compound; space group; case; functional; remark; result
aqueous cleavage of the Si-N bond of the silicon oxynitride cluster model Si(OSiH3)3-NHSiH3 by HF with H3PO4; -; 1 M pre-complexed etchant, +3 explicit H2O, associative route; ωB97M-V/SMD//B3LYP-D4; this method missed its lab check; "electronic energy of the reactant complex relative to the separated reactants -31.8 kJ/mol; electronic energy of the first transition state relative to the separated reactants (Si-F forms and 2 H transfers) -21.6 kJ/mol; electronic energy of the intermediate relative to the separated reactants (adduct) -80.7 kJ/mol; electronic energy of the second transition state relative to the separated reactants (Si-N breaks) -59.7 kJ/mol; electronic energy of the product complex relative to the separated reactants -98.4 kJ/mol"
CH3CHCH2/Si-covered δ-Ni2Si(100) (b < a < c, Ni-terminated, 13.4 Si/nm²); -; lateral cell area: 1.05 nm²; RPBE//rev-vdW-DF2; "the same calculation in rev-vdW-DF2 missed its lab check on clean surfaces; the surface itself rearranges"; "adsorption energy (negative if bound) -0.99 eV; change in adsorption energy from the clean surface (positive if weaker) -0.37 eV"
wurtzite aluminum nitride; P63mc; Ca–Zr defect pair (Ca_{Al}–Zr_{Al}), charge +1, spin 1/2, about C1 symmetry, nucleus: Al with 4 N at 1.85 to 1.90 Å, 1.9 Å from the atom with the most spin, the lower in isotropic coupling's size of 2 such; r2SCAN on HSE06 geometries; -; "quadrupole coupling eQVzz/h of ²⁷Al 5.24 MHz; net spin on the atom (in its Voronoi cell) -0.006 electrons"
otherwise clean Si(001)-2×1; -; reaction Br* + H* → HBr(g) (recombinative desorption) at facing atoms of two dimer rows (Si-Br and Ge-H), 2.36 nm² cell; rev-vdW-DF2//r2SCAN+rVV10; "not checked against measurements; a state with two lone dangling bonds may have a lower, spin-polarized form"; reaction energy (to the separated products) 1.87 eV
wurtzite GaN; P63mc; Si on Ga's site next to a vacancy of Ga, net spin 2 μB at charge 0 and 1 μB at charge -1; DFT-HSE06; the spin is unsure; "mass-weighted displacement ΔQ between the charge states (0/-1) 1.72 amu^½ Å; largest displacement of an atom between the charge states (0/-1) 0.12 Å"
(CH3)2NNH2* → N(CH3)2* + NH2* on NH/Mo(110) (NH precoverage = 10.7 nm⁻²); -; lateral cell area: 1.12 nm²; rev-vdW-DF2; further bonds break past the saddle; "N-N distance in the transition state (breaking bond) 2.01 Å; magnitude of the transition state's imaginary frequency (rigid slab) 319 cm-1; net Bader charge on the adsorbate in the transition state -0.38 e; zero-point correction to the forward barrier -0.11 eV"
gaseous WCl2Br2; -; name: dibromodichlorotungsten; binary-encounter-Bethe (BEB) theory on G0W0 levels//ωB97X-D3(BJ); not checked against measurements; "total electron-impact ionization cross section at 10 eV 0.308 Å²; total electron-impact ionization cross section at 12 eV 0.913 Å²; total electron-impact ionization cross section at 15 eV 3.91 Å²; total electron-impact ionization cross section at 20 eV 9.18 Å²; total electron-impact ionization cross section at 30 eV 15.5 Å²; total electron-impact ionization cross section at 50 eV 19.9 Å²"
rhombohedral LAO; R-3c; substitutional N impurity at the O site (N_{O}), charge +3, C1 symmetry, local vibrational mode: the highest of 3 found about its light atoms; DFT-r2SCAN; its lab check passed, but had no case like this; isotope shift of the harmonic wavenumber (¹⁵N in place of ¹⁴N at the defect's N) -9.5 cm-1
interstitial N near the interface of HfO2/SiO2 on Si(001) (model 2); -; 0.3 Å into the amorphous SiO2 from interface 3, the second interface of SiO2 with HfO2, bonded to 1 Hf + 1 O + 1 Si at charge 0, bonded to 1 O + 2 Si at charge -1; HISS; "one site in one model; its depth differs with its charge; the same calculation in HSE06 missed its lab check"; transition level above valence band of Si (0/-1) 0.08 eV
alpha-quartz SiO2; P3221; Zr on Si's site next to Zr on Si's site, in its lowest form at each charge; DFT-r2SCAN; "the supercell may bias an open shell's anisotropy; depends on the cell's size; not checked against measurements"; "lowest principal value of the elastic dipole (positive if it expands the crystal) (charge +1, Fermi level at the valence band top) -3.7 eV; middle principal value of the elastic dipole (positive if it expands the crystal) (charge +1, Fermi level at the valence band top) 2.9 eV; highest principal value of the elastic dipole (positive if it expands the crystal) (charge +1, Fermi level at the valence band top) 14.0 eV"
perovskite SrHfO3 with 2 Er substituting for Hf and 1 O vacancy per 8 formula units; -; cell relaxed to zero stress, most favorable configuration found, in space group Pm, pseudocubic coordinate system with a ≤ b ≤ c; r2SCAN+rVV10; this method missed its lab check; "soft-mode frequency along a 71 cm-1; soft-mode frequency along b 221 cm-1; soft-mode frequency along c 221 cm-1; soft-mode share of the ionic permittivity along a 0.12; soft-mode share of the ionic permittivity along b 0.14; soft-mode share of the ionic permittivity along c 0.12"
baddeleyite-type hafnia; -; Lu–vacancy defect pair (Lu_{Hf}–V_{O}), charge 0, spin 1/2, on the O site with 3 Hf at a mean 2.08 Å, about C1 symmetry, nucleus: Hf with 7 O at 2.04 to 2.25 Å, 3.38 Å from the atom with the most spin; PBEsol on HSE06 geometries; -; net spin on the atom (in its Voronoi cell) 0.006 electrons
α-Al2O3; R-3c; Ta on Al's site, charge +1, spin 1/2, about C1 symmetry, nucleus: Al with 6 O at 1.84 to 1.99 Å, 3.54 Å from the atom with the most spin; PBEsol on HSE06 geometries; -; "quadrupole coupling eQVzz/h of ²⁷Al -3.37 MHz; net spin on the atom (in its Voronoi cell) 0.007 electrons"
additional vanadium atom in the amorphous Ni50Zr50 matrix; -; inserted into the largest voids, then relaxed, average over sites; DFT-r2SCAN; a learned potential made the glass; "Bader charge of V (at the easiest hop's saddle) 0.06 e; Bader volume of V (at the easiest hop's saddle) 15.2 Å³; magnetic moment of V (at the easiest hop's saddle) 1.40 μB; distance from V to its nearest atom (at the easiest hop's saddle) 2.26 Å"
antipolar orthorhombic (Pbca) Hf0.5Zr0.5O2 with Y on 6.25% of the cation sites and Ta on 6.25% of the cation sites; -; clamped to the polar phase's (001) plane at -2% biaxial strain, in its own lowest orientation, one quasi-random Hf14Zr14Y2Ta2O64 cell; r2SCAN+rVV10; not checked against measurements; "shortest edge of the pseudocubic cell 4.949 Å; middle edge of the pseudocubic cell 5.150 Å; longest edge of the pseudocubic cell 5.248 Å"
bare Ta(110); -; ordered monolayer of the amine C6H7N (R-NH2 → RNH2*, R = phenyl), 5.21 molecules per nm², 2 per cell; rev-vdW-DF2; "not checked against measurements; not every molecule is bonded to the surface"; "reaction energy per molecule (from the uncoated surface and the gas, negative if favourable) -0.80 eV; reaction energy per area (from the uncoated surface and the gas, negative if favourable) -4.2 eV/nm²"